Calculated properties

According to r2SCAN+rVV10 on rescaled r2SCAN geometries, I trapped at a vacancy of Al in CuAl2 [I4/mcm] (I next to 4 Cu and 11 Al) (remark: not checked against measurements; the small cell strains the interstitial, raising its energy) has an E$_{b}$ of interstitial I to the vacancy (no ZPE, E$_{b}$ > 0 for attraction) of 3.30 eV and an I–vacancy binding energy (relative to interstitial I, positive for attraction, with r2SCAN ZPE correction) of 3.31 eV.

According to transition-state theory on RPBE//r2SCAN+rVV10, the reaction Si2H6(g) → Si2H5* + H* (dissociative adsorption) at the two atoms of one dimer (bare Ge and bare Ge) on clean Ge(001) 2×1 (2.56 nm² cell) (remark: r2SCAN+rVV10 missed its lab check on barriers) has a log₁₀ of the rate of crossing the barrier from the gas, per free site, in s⁻¹, at p = 1 Torr and T = 300 °C of -5.1, a log₁₀ of the rate of crossing the barrier from the gas, per free site, in s⁻¹, at p = 1 Torr and T = 400 °C of -4.1 and a log₁₀ of the rate of crossing the barrier from the gas, per free site, in s⁻¹, at p = 1 Torr and T = 500 °C of -3.3.

According to r2SCAN+rVV10//PBE0-D3(BJ), the gas-phase reaction cyclo[CH(SiH3)CHCHCHCH] → cyclo[C(SiH2)CHCHCHCH] + H2 (remark: the same calculation in ωB97M-V missed its lab check on main-group barriers) has an activation enthalpy of an individual reaction step at 298 K of 282.7 kJ/mol.

According to optB88-vdW//rev-vdW-DF2, N$_{2}$H$_{4}$(ads) → 2 NH$_{2}$(ads) on Mo(110) with 8.0 preadsorbed O atoms per nm² (1.12 nm² cell) (remark: not checked against measurements) has a surface reaction energy ΔE, each adsorbate in its own cell of -2.17 eV.

At the r2SCAN+rVV10 level, a parallel bilayer of WSi2N4 on MoSi2N4 in AbBcBbA BcCaCcB stacking (sites lettered from the bottom, anions in capitals, strained to a common lattice) (remark: not checked against measurements) shows a VBM at Γ relative to the vacuum level above of -5.212 eV, a VBM weight on layer 1 from the bottom of 13 %, a VBM weight on layer 2 from the bottom of 87 %, a conduction band edge at K with respect to the vacuum level above the slab of -3.436 eV, a layer 1 contribution to the CBM (layers counted from the bottom) of 100 % and a layer 2 contribution to the CBM (layers counted from the bottom) of 0.00 %.

At the optB88-vdW//rev-vdW-DF2 level, tolbachite (CuCl$_{2}$) [C2/m, monoclinic] (remark: not checked against measurements; open d shells are described poorly without a U) shows a heat of formation at 298 K from solid copper and Cl$_{2}$ gas at 1 bar, with harmonic phonons of -0.699 eV/atom.

According to HSE06, B-site Ru ($\mathrm{Ru_{B}}$) in zinc blende BP has a ZPL energy for hole capture by the 0 charge state of 1.16 eV, a Franck-Condon shift d$_{FC}$ for capture of a hole by a center of charge 0 of 0.33 eV, an average vibrational quantum for hole capture by a center of charge 0 of 46 meV, a lower bound on the Huang–Rhys factor S for hole capture in charge state 0 of 7.2, a classical NMP hole-capture barrier (initial charge state 0) of 0.52 eV and an emission peak energy for radiative hole capture in charge state 0 of 0.83 eV.

At the rev-vdW-DF2 level, H2 adsorbed on bare W(110) (coverage 0.88 per nm², intact) (remark: partly dissociated, with a bond stretched by over 18%; at best metastable, as a reacted form is lower in r2SCAN+rVV10) shows a length of the shortest adsorbate-to-surface H-W bond of 1.90 angstrom.

According to r2SCAN, a Ga atom (bonded to 5 O; to 4 O without the defect; 3.97 Å from the defect) at an O vacancy holding one H (charge -1; as H on metal; the missing O was bonded to 3 Ga; nearest metals Ga at 1.1 Å, Ga at 1.6 Å, Ga at 2.5 Å, Ga at 3.1 Å and Ga at 3.4 Å) in amorphous-phase Ga$_{2}$O$_{3}$ (remark: such values missed their lab check; a learned potential made the glass; metals trap two of the electrons, and in HSE06 such forms are almost never as stable as charge +1) has a C_Q(⁷¹Ga) of 17.6 MHz and an asymmetry η$_{Q}$ of the quadrupole coupling tensor of 0.70.

According to harmonic transition-state theory on optB88-vdW//rev-vdW-DF2, the elementary step CH$_{3}$C(C)CCCH$_{3}$* → 2CH$_{3}$CC* on the Ru(10-11) surface (remark: the same calculation in rev-vdW-DF2 missed its lab check on barriers) has a log10(k$_{f}$/s⁻¹) at 200 °C of 4.7, a log10(k$_{f}$/s⁻¹) at 300 °C of 6.3, a log10(k$_{f}$/s⁻¹) at 400 °C of 7.4 and a log10(k$_{rev}$/s⁻¹) at 300 °C, per site at unit coverages of 1.9.

According to RPBE//rev-vdW-DF2, *Nb(CH$_{3}$)$_{2}$Cl → *Nb(CH$_{3}$)Cl + *CH$_{3}$ on the Si-terminated (10-12) facet of NbSi$_{2}$ (remark: this method puts whole depositions too far uphill; the surface itself rearranges) has a surface reaction energy ΔE, each adsorbate in its own cell of -0.80 eV.

At the HSE06 ΔSCF on r2SCAN geometries level, an O atom (of a hydroxyl; neighbours Ga at 1.94 Å (which has 4 O), In at 2.15 Å (5 O); H at 0.970 Å; 0.97 Å from the defect) at interstitial H (charge -1; as a hydroxyl; nearest metals Ga at 2.4 Å, In at 2.6 Å, Ga at 2.9 Å, Ga at 3.0 Å and Ga at 3.1 Å) in amorphous In-Ga oxide (In:Ga = 1:1) (remark: a learned potential made the glass; metals trap two of the electrons, and in HSE06 such forms are almost never as stable as charge +1; includes a lasting rearrangement of the glass; without the cell's charged background, about 0.2 eV higher per unit of positive charge) shows an O 1s binding energy relative to the average for oxygen in the defect-free film of 1.49 eV.

According to ωB97M-V/C-PCM//B3LYP-D4, the aqueous cleavage of the Sn-O bond of Sn(CH3)(OH)2-OSn(OH)2CH3 (a cluster model of a tin-oxo resist) by acid hydrolysis with H3O⁺ (3 further explicit waters, etchant at 1 mol/L, hydrolysis) (remark: this method missed its lab check; no saddle was found, so a constrained structure stands in for it; includes the metal's uptake of water; the metal may hold too few waters; forms with a further bridge, which can be much lower, were left out) has a ΔG$_{TS}$ relative to the free reactants for Sn–O bond scission at 25 °C of -8.1 kJ/mol.

At the PBE0-D3(BJ)//ωB97X-D3(BJ) level, the gas-phase dissociative ionization e⁻ + GaMe(OSiMe3) → Ga(OSiMe3)⁺ + CH3 + 2 e⁻ (remark: not checked against measurements) shows a thermochemical reaction threshold ΔE(0 K) of 9.51 eV.

At the harmonic transition-state theory on optB88-vdW//rev-vdW-DF2 level, the reaction IrH* + H* → Ir* + H$_{2}$* on Al/Ir-terminated IrAl(110) (remark: the same calculation in rev-vdW-DF2 missed its lab check on barriers; no saddle was found on the path) shows a log10 of the forward rate constant in s⁻¹ at 200 °C, per site at unit coverages of 4.9, a log10 of the forward rate constant in s⁻¹ at 300 °C, per site at unit coverages of 6.9, a log10 of the forward rate constant in s⁻¹ at 400 °C, per site at unit coverages of 8.3 and a log10(k$_{rev}$/s⁻¹) at 300 °C, per site at unit coverages of 13.1.

According to r2SCAN + T-matrix and Boltzmann transport, Ga-site Sr ($\mathrm{Sr_{Ga}}$) in GaAs (gallium arsenide) (charge -1, Sr relaxed off the site, no free-carrier scattering, 1e20 defects/cm³) (remark: this method missed its lab check on dopants that give free carriers; rough, as an atom is too loosely held to be harmonic) has a LTC at room temperature with the defect modelled solely by its mass difference ΔM of 41.2 W/m·K.

According to HISS, an In monovacancy ($\mathrm{V_{In}}$) in monoclinic InGaZnO$_{4}$ (indium gallium zinc oxide) [P2/m, monoclinic] (with its cations ordered, on the In site with 6 O neighbours at a mean 2.19 Å, net spin 1 μB at charge -2 and 0 μB at charge -3) (remark: such barriers missed their lab check, and real ones can be far lower) has a ΔE$_{b}$ for electron capture, q = -2 (classical, from potential energy curves along the configuration coordinate) of 0.06 eV, an electron capture barrier from Marcus theory (initial charge state -2) of 0.08 eV and a hole capture barrier from Marcus theory (initial charge state -3) of 0.10 eV.

At the r2SCAN ΔSCF on r2SCAN+rVV10 geometries level, an O atom (bonded to H and C, and to Hf of the surface; donating an H bond to O) of intact adsorbed MeOH on fluorinated monoclinic HfO$_{2}$(001) surface with 7.6 bridging F atoms per nm² (coverage 0.95 per nm²) (remark: not checked against measurements; one of several forms of this termination; the surface is metastable, as it has a lower form) shows an O 1s core-level shift relative to O bonded to H and C in gas-phase methanol of 0.29 eV, an initial-state part of the O 1s shift (relative to O bonded to H and C in gaseous MeOH) of 2.26 eV and a final-state (screening) part of the O 1s shift (relative to O bonded to H and C in gaseous MeOH) of -1.97 eV.

At the RPBE//rev-vdW-DF2 level, chd adsorbed on Si-terminated Mo3Si(110) (chd: 1,3-cyclohexadiene) (remark: the same calculation in rev-vdW-DF2 missed its lab check) shows a surface binding energy of the adsorbate, E$_{b}$ (negative if bound) of -0.10 eV and an energy of formation from CH$_{4}$(g) and H$_{2}$(g) of 7.16 eV.

At the r2SCAN level, interstitial H in non-crystalline In-Ga oxide of metal ratio In:Ga = 1:2 (charge -1, with H bonded to Ga at 1.55 Å, and 2.55 Å from the nearest O) (remark: a learned potential made the glass; this method's wavenumbers just missed their lab check) shows a maximum harmonic vibrational wavenumber of H of 1965 cm-1 and a Bader charge of the hydrogen atom of -0.38 e.

According to scalar-relativistic r2SCAN, an isolated neutral Sc–Ba atom pair (lowest electronic state found, the interaction energy over the bare nuclei's repulsion) (remark: not checked against measurements) has a φ(r = 2 Å) of 0.000394, a φ(r = 2.2 Å) of 0.000142, a φ(r = 2.4 Å) of -8.31e-06 and a φ(r = 2.6 Å) of -9.49e-05.

At the PBEsol ΔSCF on r2SCAN+rVV10 geometries level, a C atom (in C9H17HfN2; bonded to 3 H and N; one of 4 alike) of the adsorbed product of the step HfCp(NMe2)3 → Hf(C5H5)(NMe2)2* + NMe2* on unpassivated silicon (100) in the p(2×2) tilted-dimer structure (coverage 0.85 per nm²) (remark: its lab check passed, but had no case like this; the product may have lower forms) shows a C 1s BE (vs. E$_{vac}$ of the adsorbate-free surface, one-point calibration to experiment) of 290.60 eV.

According to PBEsol + harmonic transition-state theory on rescaled r2SCAN geometries and vibrations, $\mathrm{F_{i}}$ migration in cubic NiAl intermetallic [Pm-3m, cubic] (under 1 bar of F2, as if the solution stayed dilute and no compound formed) (remark: not checked against measurements) has a log10 permeability in atoms/(m·s) at 100 °C of 11.7, a log10 permeability in atoms/(m·s) at 400 °C of 14.6 and a log10 permeability in atoms/(m·s) at 800 °C of 16.1.

At the PBE0-D3(BJ)//ωB97X-D3(BJ) level, the gas-phase dissociation In(allyl)Me2 → In(allyl)Me + CH3 (remark: not checked against measurements) shows a bond cleavage energy at 0 K of 2.53 eV.

According to transition-state theory on r2SCAN+rVV10, diethyl disulfide adsorbed on pristine Cu(111) (0.88 nm² cell, gas at 10 Pa) (remark: crowded by its periodic images) has a log10 of the fractional coverage of physisorbed or chemisorbed intact molecules in equilibrium with the gas at 250 °C, not counting reactions of -0.2.

According to ωB97M-V//r2SCAN+rVV10, MoCl$_{5}$ on the bare InP(110) surface (coverage 0.68 per nm², intact) (remark: the same calculation in r2SCAN+rVV10 missed its lab check; partly dissociated, with a bond stretched by over 18%) has an adsorption energy, negative when adsorption is favourable of -2.80 eV.

At the ωB97M-V//ωB97X-D3(BJ) level, the gas-phase ligand-exchange reaction SiF$_{4}$ + Al(CH$_{3}$)$_{2}$Cl → SiClF$_{3}$ + Al(CH$_{3}$)$_{2}$F (remark: not checked against measurements) shows a relative enthalpy ΔH of the singlet TS in step 1 of 2 at 298 K (separated reactants as zero) of 15.9 kJ/mol.

At the HSE06 on r2SCAN geometries level, an O atom (bonded to 2 In and 1 Ga; 2.78 Å from the defect) at an O vacancy (charge +2; the missing O was bonded to 4 In; nearest metals In at 2.3 Å, In at 2.3 Å, In at 2.5 Å, In at 3.0 Å and In at 3.2 Å) in In-Ga-O in the amorphous phase (In:Ga at. ratio 3:1) (remark: such values missed their lab check; a learned potential made the glass; includes a lasting rearrangement of the glass) shows an oxygen-17 quadrupolar coupling C_Q of 5.64 MHz.

At the HSE06 on r2SCAN geometries level, a Zn atom (bonded to 4 O at 1.93 to 2.05 Å) in In-Zn-O in the amorphous phase (In:Zn at. ratio 1:3) (defect-free, quenched sample 4) (remark: such values missed their lab check; a learned potential made the glass) shows a ⁶⁷Zn quadrupolar coupling constant C_Q of -18.8 MHz.

According to r2SCAN, an interstitial Ru atom in a-SiC:H with 42% H (mean over cells' lowest sites) (remark: not checked against measurements; the glass is a bond-switching model) has a (0/1+) thermodynamic transition level above the valence band edge of 0.06 eV and a (1-/0) thermodynamic transition level above the valence band edge of 2.20 eV.

At the transition-state theory on r2SCAN+rVV10 level, the reaction RuO4 → RuO3* + O* at a full inhibitor layer of N,N-dimethylaniline (bound by PhNMe2 → C8H10N* + ½ H2; 2.2 per nm²) on clean TiN(100) (1.78 nm² cell, gas at 10 Pa) (remark: not checked against measurements; an unconfirmed saddle; its electronic state is in doubt; with estimated vibrations) shows a log10(k_−1/s⁻¹) for the reverse step at 250 °C of 9.0 and a log10 of the fraction of impinging molecules that react at 250 °C of 0.0.

According to PBEsol (partly with r2SCAN force constants) + T-matrix and Boltzmann transport, V_O in MgO (magnesium oxide) (neutral, 1e20 defects/cm³) (remark: the same calculation in r2SCAN missed its lab check; the change in the bonds probably reaches beyond the atoms calculated; a lower structure may have been missed; this charge state may not be the stable one) has a κ$_{L}$ at 200 K of 78.6 W/m·K, a κ$_{L}$ at 400 K of 36.6 W/m·K and a κ$_{L}$ at 600 K of 23.0 W/m·K.